Calculated properties

[r²SCAN+rVV10] clean Si(001)-2×1, band of the rock of BH2 bonded to Si (one mode per cell) at the reacting site after the step BH3(g) → BH2* + H* (at the two atoms of one dimer (bare Si and bare Si)), 2.4 nm² cell (remark: not checked against measurements; this method's intensities are noisy on Si and Ge, and weak ones by twofold or more; the product may have lower forms): infrared intensity (per cell, field normal to the surface) = 0.0 km/mol
[DFT-PBEsol] α-cristobalite SiO2(101) surface with 4.9 single silanol groups per nm², band of the bend of OH bonded to Si (mixed with the bend of CH bonded to two C and Hf; the higher in wavenumber of 2 such; one mode per cell) at the reacting site after the step O-H* + Hf(MeCp)2Me(OMe) → O-Hf(MeCp)2(OMe)* + CH4, computational cell 1.6 nm² in area (remark: not checked against measurements; the product may have lower forms): infrared intensity (per cell, field normal to the surface) = 45 km/mol